formula  space group  system  method  remark  Q at fixed vacancy concentration [eV]
iridium monosilicide  Pnma  vacancy-mediated migration of Au, replacing iridium, paired with an iridium vacancy, b the shortest and c the longest axis  RPBE on r2SCAN geometries  the same calculation in r2SCAN missed its lab check; an upper bound  2.80
Ru$_2$Al$_3$  I4/mmm  vacancy-mediated migration of Co, substituting for Ru, as a complex with a vacant Ru site  optB86b-vdW on r2SCAN geometries  the same calculation in r2SCAN missed its lab check; an upper bound  2.97
vanadium mononitride  P$\bar{6}$m2  vacancy-mediated migration of Fe, V-site substitutional–vacancy pair, vacancy also on the V site  PBEsol on r2SCAN geometries  the same calculation in r2SCAN missed its lab check  2.40
RuTi  Pm$\bar{3}$m  vacancy-mediated migration of Nb, substituting for Ru, as a complex with a vacant Ru site  PBEsol on r2SCAN geometries  the same calculation in r2SCAN missed its lab check; a structure wasn't relaxed in its final electronic state; an upper bound  4.16